Computed values

[BEEF-vdW] BeZnS2 (space group Cm), (010) surface, 3.6 Å film: EA = 3.11 eV
[DFT-r2SCAN] InGa4As3Sb2(11-20) surface (space group R3m), film 4.2 angstroms in thickness: EA = 3.71 eV
[DFT-PBEsol] ordered AlP0.6As0.4, slab model of the (010) surface, thickness ≈ 8 Å, indexed as {110} in the underlying cubic cell: EA = 4.43 eV
[r2SCAN+D3(BJ)] alpha-Na2UO4(100) surface, film 8.5 angstroms in thickness: EA = 4.19 eV
[DFT-r2SCAN] KRhF6(11-20) surface (space group R-3), film 11.2 angstroms in thickness: EA = 7.98 eV
[rVV10] ordered HfS1.5Te0.5 (space group C2/m), two-dimensional crystal, 1L (remark: doubtful): EA = 5.12 eV
[HISS] ZnTiO3(010) surface (space group Cmc21), film 20.5 angstroms in thickness: EA = 2.96 eV
[MS1] HfZrS2Se2 (space group P21/m), two-dimensional crystal, 1L: EA = 5.06 eV
[DFT-HSE06] In2GaP2Sb (space group I-4m2), (100) surface, 8.4 Å film: EA = 3.75 eV
[DFT (LDA)] Ca2PbSnO6(010) surface (space group P21/c), film 11.6 angstroms in thickness: EA = 5.44 eV
[optPBE-vdW] K3NbSe2Te2 (space group Fmm2), (110) surface, 12.1 Å film: EA = 3.86 eV
[DFT-PBEsol] W2Mo3S9Se, sheet (remark: doubtful): EA = 3.92 eV
[DFT-r2SCAN] Cd2Hg2ZnTe5(100) surface (space group I-4m2), film 9.1 angstroms in thickness: EA = 4.07 eV
[DFT-r2SCAN] InGa3Al2N6(10-10) surface (space group P31m), film 4.8 angstroms in thickness: EA = 4.10 eV
[DFT-r2SCAN] HfO2(110) surface (space group Pca21), film 3.6 angstroms in thickness: EA = 1.89 eV [experiment: HfO2 (phase not stated): electron affinity 2.7 eV]
[DFT-r2SCAN] LiTiSi2O6 clinopyroxene(001) surface (space group C2/c), film 7.4 angstroms in thickness: EA = 4.48 eV
[DFT-HSE06] ordered In0.5Ga0.5Sb(110) surface (space group Pmc21), film 11.6 angstroms in thickness: EA = 3.76 eV
[DFT (LDA)] Ag2GeSSe2(100) surface (space group Cmc21), film 12.1 angstroms in thickness: EA = 4.95 eV
[TASK] SrSnS2(010) surface (space group Cm), film 11.7 angstroms in thickness: EA = 1.31 eV
[DFT-PBEsol] NiV2O6 (space group C2/c), (001) surface, 10.6 Å film: EA = 6.74 eV
[DFT-HSE06] rutile VO2 (space group P42/mnm), (110) surface, 6.4 Å film (remark: doubtful): EA = 5.22 eV
[DFT-HSE06] ZnGeN2(11-20) surface (space group R3m), film 4.8 angstroms in thickness: EA = 4.73 eV
[DFT (LDA)] PbSnSSe (space group Cm), (010) surface, 6.3 Å film: EA = 4.21 eV
[HSE12] Pb2Sn2SeTe3(10-10) surface (space group R-3m), film 3.8 angstroms in thickness: EA = 4.33 eV
[DFT-HSE06] MoReS4, two-dimensional crystal: EA = 4.24 eV
[DFT (LDA)] CuC2NH2Br, two-dimensional crystal: EA = 3.99 eV
[HSEsol] SrSn2Se3(10-10) surface (space group P-3m1), film 7.4 angstroms in thickness: EA = 4.35 eV
[r2SCAN+D3(BJ)-ATM] Na2TiTeO6(11-20) surface (space group R-3), film 5.4 angstroms in thickness: EA = 3.44 eV
[DFT-r2SCAN] CsKO(001) surface (space group C2/m), film 13.5 angstroms in thickness: EA = 0.87 eV
[DFT-r2SCAN] CsRbBr2F2(100) surface (space group I4mm), film 6.2 angstroms in thickness: EA = 3.62 eV
[HISS+SOC] Ba7Sb4O(010) surface (space group C2/m), film 8.5 angstroms in thickness: EA = 2.24 eV
[DFT-PBEsol] Rb2AgTaS4(010) surface (space group Fddd), film 16.9 angstroms in thickness: EA = 3.04 eV